formula & space group & method & remark & bulk-to-shear modulus ratio & v$_{l}$ [km s⁻¹] & transverse sound velocity [km s⁻¹] & average sound speed v$_{avg}$ [km s⁻¹] & Θ$_{D}$ [K] & minimum lattice thermal conductivity [W m⁻¹ K⁻¹] \\
\hline
BaCuGa & P2$_{1}$3 & r2SCAN & metallic, and in good metals electrons carry most of the heat & 2.30 & 3.51 & 1.84 & 2.06 & 208 & 0.46 \\
YPd4CuSn2 & R-3m & r2SCAN & metallic, and in good metals electrons carry most of the heat & 4.79 & 3.88 & 1.57 & 1.78 & 203 & 0.58 \\
LaSb$_{3}$ & Pm$\bar{3}$m & r2SCAN+rVV10 & metallic, and in good metals electrons carry most of the heat & 3.91 & 3.38 & 1.48 & 1.67 & 164 & 0.38 \\
V$_{5}$Ru$_{6}$Si & P2/m & r2SCAN & metallic, and in good metals electrons carry most of the heat & 2.45 & 6.65 & 3.42 & 3.83 & 482 & 1.3 \\
NbCoRuZn & F$\bar{4}$3m & r2SCAN & metallic, and in good metals electrons carry most of the heat & 2.38 & 5.70 & 2.96 & 3.31 & 412 & 1.1 \\
Gd$_{3}$InO$_{6}$ & R$\bar{3}$ & r2SCAN & - & 2.66 & 5.41 & 2.71 & 3.04 & 366 & 0.99 \\
Zn$_{2}$TiO$_{4}$ & Fd$\bar{3}$m & r2SCAN & - & 2.90 & 7.10 & 3.45 & 3.88 & 523 & 1.6 \\
MgS & R3m & r2SCAN & - & 2.84 & 6.53 & 3.19 & 3.59 & 377 & 0.90 \\
NiRhIr$_{4}$ & P4/mmm & r2SCAN & metallic, and in good metals electrons carry most of the heat & 1.70 & 5.58 & 3.20 & 3.56 & 444 & 1.2 \\
Hf$_{6}$ON & R$\bar{3}$ & r2SCAN & metallic, and in good metals electrons carry most of the heat & 1.79 & 4.58 & 2.59 & 2.88 & 332 & 0.81 \\
Pt$_{8}$Ag & I4/mmm & r2SCAN & metallic, and in good metals electrons carry most of the heat & 3.55 & 4.16 & 1.88 & 2.12 & 253 & 0.71 \\
TiTaFe$_{2}$Ir$_{2}$Al$_{2}$ & P$\bar{4}$m2 & r2SCAN & metallic, and in good metals electrons carry most of the heat & 2.12 & 5.42 & 2.92 & 3.26 & 405 & 1.1 \\